Simulation summary

Compound, Space group, Case, Theory, Remark, net magnetic moment μ [Bohr magnetons per atom]
Co₃Pt₂Ni₃, #166, -, GGA-PBEsol, -, 0.99
RhCo3Ag3Cu, P-4m2, -, BEEF-vdW, -, 0.74
ZnCuAl₄O₈, #216, pressurized to 4 GPa, PBEsol+U, -, 0.07
H4NiO2Br2, C2/m, -, r²SCAN, -, 0.22
Fe₆CoRh, #115, -, optPBE-vdW, doubtful, 2.17
MoCd₆, #225, -, r²SCAN, -, 0.03
EuCo₂Sb₂, #139, -, PBEsol+SOC, -, 1.65
MoMnFeZn, #216, (001) in-plane biaxial strain of -4.5%, DFT-LDA, -, 0.18
VZrS₂Se₂, #164, -, DFT-LDA, -, 0.15
IrMn₇, #225, -, r²SCAN, doubtful: the cell isn't fully relaxed, 1.49
Mn₂Ni₅Co, #156, -, GGA-PBEsol, -, 0.42
Ba2PtNiO6, Fm-3m, -, PBEsol+SOC, -, 0.35
SrMnIn3, Pm-3m, +1% uniaxial strain along [001], r²SCAN, -, 0.00
V₃Co₂, #123, -, GGA-PBEsol, -, 0.61
CdCr₂Si₂O₈, #165, -, PBE+U, -, 0.00
Mn₂Co₃Pt₄Ni₃, #10, (001) in-plane biaxial strain of +3%, r²SCAN, -, 1.43